Calculated properties

Task: estimate the PBE0-D3(BJ)//ωB97X-D3(BJ) result for the gas-phase dissociative ionization e⁻ + AsCl3 → AsCl2⁺ + Cl + 2 e⁻ (remark: not checked against measurements).
Answer: thermodynamic threshold (T = 0 K) 11.82 eV

Q: What does DFT-r2SCAN give for a Zn atom (bonded to 4 O; 2.76 Å from the defect) at an O vacancy (charge +2; the missing O was bonded to 3 In and 1 Zn; nearest metals In at 2.4 Å, In at 2.6 Å, Zn at 2.8 Å, In at 3.2 Å and Zn at 3.3 Å) in amorphous InGaZnO4 of low density (5.24 g/cm³) (remark: such values missed their lab check; a learned potential made the glass; includes a lasting rearrangement of the glass)?
A: The ⁶⁷Zn NQCC (C_Q) is 27.0 MHz and the EFG tensor asymmetry is 0.72.

Task: estimate the r2SCAN molecular dynamics result for the recoil ejection of Mo from the surface of initially bare Mo(110), then modified (added H: 3.6 per nm²) (kick along the outward normal to the Mo atom, which has 10 Mo-Mo and 1 Mo-H bonds to the surface and lies 1.07 Å below the highest atom, 0.84 nm² cell at 0 K) (remark: not checked against measurements).
Answer: outward kinetic energy of escaped molybdenum (estimated, 8.206 eV recoil) 0.34 eV and outward kinetic energy of escaped molybdenum (estimated, 10.79 eV recoil) 2.99 eV

Q: What does ωB97M-V//ωB97X-D3(BJ) give for the gas-phase dissociative ionization e⁻ + NbCl5(NH3) → NbCl4(NH3)⁺ + Cl + 2 e⁻ (remark: not checked against measurements)?
A: The thermodynamic threshold (T = 0 K) is 10.31 eV.

Task: estimate the r2SCAN+rVV10 result for the band of the bend of GeH bonded to Ge and two Si (2 modes per cell) at the reacting site after the step AsH3(g) → AsH2* + H* (at the two atoms of one dimer (bare Ge and bare Ge)) on (2×1) Si(001) with H termination everywhere else (in-plane cell area of 2.4 nm²) (remark: not checked against measurements; this method's intensities are noisy on Si and Ge, and weak ones by twofold or more; the product may have lower forms).
Answer: out-of-plane IR intensity per cell 0.3 km/mol

Q: What does r2SCAN-D4//ωB97X-D3(BJ) give for the electron-attachment-induced cleavage of vapor-phase CoOI₂ into neutral CoOI and the atomic iodine anion (remark: not checked against measurements; a ground state's spin is unsure; an electronic state is unsure)?
A: The thermodynamic threshold (T = 0 K) is -2.12 eV.

Q: What does B2GP-PLYP-D3(BJ)//ωB97X-D3(BJ) give for the gas-phase dissociative electron attachment e⁻ + Ru(Me-amd)2(CO) → Ru(Me-amd)2⁻ + CO (Me-amd: N,N'-dimethylacetamidinato) (remark: not checked against measurements; the double hybrid and the other functionals disagree; spin-contaminated; an electronic state is unsure)?
A: The thermodynamic threshold (T = 0 K) is 2.42 eV.

Q: What does DFT-PBEsol give for the [011] step on the (100) surface of Rh (rhodium metal) (No. 225) (vicinal model: unreconstructed (5 -1 1), single-height steps, terrace width = 6.7 Å) (remark: such dipoles came out smaller than the few measured ones)?
A: The dipole moment per step-edge period μ_step (positive for a work function decrease) is 0.097 D.

Task: estimate the r2SCAN on HSE06 geometries result for the H interstitial neighboring a native O interstitial in alpha-quartz silica (charge 0, spin 1/2, about C1 symmetry, nucleus: Si with 4 O at 1.60 to 1.64 Å, 2.68 Å from the atom with the most spin).
Answer: N↑ − N↓ in the atom's Voronoi cell -0.003 electrons

Task: estimate the DD-PBE0 on HSE06 geometries result for substitutional Ge on the N site in β-silicon nitride (charge 0, spin 1/2, on the N site with 3 Si at a mean 1.73 Å, about C3h symmetry, nucleus: Ge with 3 Si at 2.14 Å, part of the defect and with the most spin) (remark: this charge is never the stable one).
Answer: germanium-73 quadrupole coupling constant (QCC) -109 MHz and N↑ − N↓ in the atom's Voronoi cell 0.538 electrons

Task: estimate the rev-vdW-DF2 result for a 3-layer stack of WSe2 in AbA CaC AcA stacking (sites lettered from the bottom, anions in capitals) (remark: not checked against measurements).
Answer: VBM energy with the top-side vacuum level set to zero -5.127 eV and E_CBM w.r.t. the vacuum above the top surface -3.974 eV

Q: What does r2SCAN+rVV10 give for the reaction [C4H9S]* + Ru(EtCp)(dmpd) → dmpd* + [C4H9S]Ru(EtCp) (Ru(EtCp)(dmpd) = (2,4-dimethylpentadienyl)(ethylcyclopentadienyl)ruthenium) at a full inhibitor layer of butanethiol (bound by BuSH → C4H9S* + ½ H2; 5.6 per nm²), less one molecule per cell, on bare TiN(100) (1.78 nm² cell) (remark: not checked against measurements; from a constrained structure, not a true saddle; the reference layer relaxed to a lower form)?
A: The transition-state energy referenced to the reactants at infinite separation is 5.19 eV.

Q: What does RPBE//r2SCAN+rVV10 give for the ligand transfer F* + BCl3 → Cl* + BFCl2, which hands Cl to a top Sn atom (originally bonded to 6 F) on SnF4(001) (1.65 nm² cell) (remark: r2SCAN+rVV10 missed its lab check on barriers)?
A: The activation barrier relative to the adsorbed state is 0.94 eV, the energy of the TS referenced to the separated reactants is 1.26 eV, the reverse activation energy from the adsorbed products is 1.75 eV and the overall energy barrier, desorption included (largest energy rise from any state to any later state) is 1.26 eV.

Q: What does LAK + Boltzmann transport with a constant mean free path give for HfRhGe (No. 189) (r2SCAN lattice parameters and atomic positions) (remark: the same calculation in r2SCAN missed its lab check)?
A: The apparent charge-carrier density from the modulus of the mean Hall constant at 295 K is 1.49 ×10²² cm⁻³ and the Hall mobility at 295 K divided by the mean free path in nm is 2.13 cm² V⁻¹ s⁻¹.

Q: What does harmonic transition-state theory on RPBE//rev-vdW-DF2 give for the reaction Mo(NH3)(CO)2* → Mo(NH2)(CO)2* + H* on Mo/N-terminated β-Mo2N(001) (remark: the surface itself rearranges)?
A: The 200 °C forward rate constant, log10(k/s⁻¹) is 0.4, the 300 °C forward rate constant, log10(k/s⁻¹) is 2.3, the 400 °C forward rate constant, log10(k/s⁻¹) is 3.6 and the common logarithm of the rate constant of the back reaction in s⁻¹ per site, at 300 °C and unit coverages is -3.6.

Q: What does CCSD(T)//ωB97X-D3(BJ) give for the reaction CrO₂Cl(NH₂)(g) + e⁻ → CrOCl(NH₂)⁻(g) + O(g) (remark: not checked against measurements; a large triples correction)?
A: The thermodynamic threshold (T = 0 K) is 3.02 eV.

Task: estimate the optB88-vdW//rev-vdW-DF2 result for the reaction Ir(EtCp)(cod)* + O* → Ir(cyclo[C(CHCH3)CHCHCHCH])(cod)* + OH* on Ir(111) precovered with 5.0 O per nm² (1.61 nm² cell, cod: 1,5-cyclooctadiene) (remark: the same calculation in rev-vdW-DF2 missed its lab check on clean surfaces' barriers; the clean surface's cell may differ in width).
Answer: transition-state energy relative to that on the clean surface, both referenced to the gas phase -0.14 eV

Task: estimate the CCSD(T)//ωB97X-D3(BJ) result for gaseous AlH3(OMe2) (name: (dimethyl ether)trihydridoaluminium) (remark: not checked against measurements; the ion is at best metastable; a dipole-bound anion wouldn't show in this basis).
Answer: EA (adiabatic, anion made up of loosely associated fragments) -0.43 eV

Q: What does r2SCAN+rVV10//PBE0-D3(BJ) give for the gas-phase reaction SiHBr3 → SiBr2 + HBr (remark: not checked against measurements)?
A: The heat of reaction, ΔH, at 298 K is 230.0 kJ mol⁻¹.

Task: estimate the harmonic transition-state theory on r2SCAN+rVV10//rev-vdW-DF2 result for the elementary step Co(NO)* + * → Co* + NO* on CoSi(100) (Co/Si termination) (remark: the same calculation in rev-vdW-DF2 missed its lab check on barriers; the energy of spin polarization is rev-vdW-DF2's; an earlier saddle may be higher; the slab's lower magnetic state isn't used).
Answer: 200 °C forward rate constant, log10(k/s⁻¹) 3.9, 300 °C forward rate constant, log10(k/s⁻¹) 5.5, 400 °C forward rate constant, log10(k/s⁻¹) 6.6 and common logarithm of the rate constant of the back reaction in s⁻¹ per site, at 300 °C and unit coverages 10.8

Task: estimate the LAK + Boltzmann transport result for hcp Ru (11-20) facet carrying one F adatom per cell (80 Å² surface supercell) (remark: the same calculation in r2SCAN missed its lab check).
Answer: non-specularity 1 − p of electron scattering (0 if specular) 0.730, Δρ·d per surface, thick-film limit, averaged over current directions 5.61 μΩ cm nm, resistivity increase due to surface scattering times film thickness, per surface, for thick films carrying current along [0001] 2.90 μΩ cm nm, resistivity increase due to surface scattering times film thickness, per surface, for thick films carrying current along [1-100] 8.31 μΩ cm nm, diffuse scattering cross section per defect 6.8 Å² and defect-induced increase in the resistivity-thickness product, scaled to a defect density of 1 nm⁻² 0.52 μΩ cm nm

Q: What does DFT-r2SCAN give for substitutional Sb on the Si site in sinoite (disilicon dinitride oxide) (charge state -1) (remark: such values missed their lab check)?
A: The initial-state ΔEB(Si 2p), defective minus perfect crystal, for a single atom 3.0 Å from the defect centre (highest signed value of 3 site types there) is -0.67 eV, the N 1s initial-state CLS (binding-energy scale, perfect-crystal reference) of one atom at a distance of 3.0 Å from the defect centre is -0.44 eV, the Si 2p initial-state CLS (binding-energy scale, perfect-crystal reference) of one atom at a distance of 3.1 Å from the defect centre is -1.03 eV, the O 1s initial-state CLS (binding-energy scale, perfect-crystal reference) of one atom at a distance of 3.1 Å from the defect centre is -0.52 eV, the initial-state Si 2p core-level shift (CLS) in binding energy vs. pristine bulk, mean over 2 atoms 3.3 Å from the defect centre is -0.80 eV and the N 1s initial-state CLS (binding-energy scale, perfect-crystal reference) of one atom at a distance of 3.4 Å from the defect centre is -0.30 eV.

Q: What does B2GP-PLYP-D3(BJ)//ωB97X-D3(BJ) give for gaseous ZnH(NH2) (name: amidohydridozinc) (remark: not checked against measurements; more diffuse functions might bind the anion more; the ion is at best metastable)?
A: The adiabatic electron affinity Eea is -0.42 eV and the anion vertical electron detachment energy (VEDE) is 0.19 eV.

Q: What does DFT-r2SCAN give for ZnO (P63mc) with Y on 6.25% of the Zn sites (2.6×10²¹ cm⁻³) (periodic array of neutral dopants, at the undoped r2SCAN lattice, no spin-orbit coupling) (remark: the same calculation in HSE06 missed its lab check)?
A: The theoretical doping-induced change in the separation of the host-like conduction and valence band edges is 0.006 eV.